Calculated properties

Calculations on a pair made of a substitutional carbon impurity at the oxygen site and a substitutional calcium impurity at the zirconium site in monoclinic O2Zr [P2_1/c, monoclinic] (charge -1, spin 1/2, on the O site with 3 Zr at a mean 2.09 Å, about C1 symmetry, nucleus: O with 1 C at 1.44 Å and 3 Zr at 2.22 to 2.25 Å, 1.44 Å from the atom with the most spin) with DD-PBE0 on HSE06 geometries yield a ¹⁷O Fermi contact term of -9.33 MHz, an A_dip(¹⁷O) (A∥ = A_iso + 2A_dip) of -12.3 MHz, a nuclear quadrupole coupling constant of ¹⁷O of -6.76 MHz and a net spin within the atom's Voronoi cell of 0.076 electrons.

With DD-PBE0 on HSE06 geometries, we obtain for Fe on Ga's site next to Zn on Ga's site in β-Ga2O3 [C2/m] (charge -1, spin 5/2, on the Ga site with 4 O at a mean 1.84 Å and the Ga site with 6 O at a mean 2.00 Å, about C1 symmetry, nucleus: O with 3 Ga at 1.85 to 2.09 Å and 1 Fe at 2.15 Å, 2.15 Å from the atom with the most spin) a ¹⁷O Fermi contact term of -9.28 MHz, an A_dip(¹⁷O) (A∥ = A_iso + 2A_dip) of -2.60 MHz, a nuclear quadrupole coupling constant of ¹⁷O of -2.68 MHz and a net spin within the atom's Voronoi cell of 0.065 electrons.